Calculated properties

HSE06 on r2SCAN geometries gives an In atom (neighbours O at 2.10, 2.11, 2.13, 2.16 and 2.18 Å; nearest metal Zn at 3.04 Å; 4.44 Å from the defect) at an O vacancy (charge +1; the missing O was bonded to 2 In and 2 Zn; nearest metals Zn at 1.8 Å, In at 2.2 Å, In at 2.5 Å, Zn at 2.6 Å and Ga at 3.3 Å) in amorphous 1:1:2 indium-gallium-zinc oxide (remark: not checked against measurements; a learned potential made the glass; this method's Ga and In couplings were 30 to 70% too small in two measured radicals; the isotropic part lacks core polarization; this form is never the stable one in HSE06) an A_iso(¹¹⁵In) of 69.4 MHz, a ¹¹⁵In A-tensor principal value (smallest by absolute value) of 68.1 MHz, a ¹¹⁵In hyperfine interaction along the principal axis of second-strongest coupling of 68.4 MHz and an A_max(¹¹⁵In) (hyperfine principal value of largest magnitude) of 71.6 MHz.
r2SCAN predicts that an In atom (neighbours O at 2.07, 2.08, 2.15, 2.19 and 2.30 Å; nearest metal Ga at 3.04 Å; 4.04 Å from the defect) at an O vacancy (charge +1; the missing O was bonded to 1 In, 1 Ga and 1 Zn; nearest metals Ga at 1.9 Å, In at 2.1 Å, Zn at 2.2 Å, Ga at 3.6 Å and Ga at 3.7 Å) in InGaZnO4 (amorphous, quench rate = 3 K/ps) (remark: not checked against measurements; a learned potential made the glass; this method's Ga and In couplings were 30 to 70% too small in two measured radicals; the isotropic part lacks core polarization; this form is never the stable one in HSE06) has an A_iso(¹¹⁵In) of 51.1 MHz, a ¹¹⁵In A-tensor principal value (smallest by absolute value) of 50.7 MHz, a ¹¹⁵In hyperfine interaction along the principal axis of second-strongest coupling of 51.0 MHz and an A_max(¹¹⁵In) (hyperfine principal value of largest magnitude) of 51.6 MHz.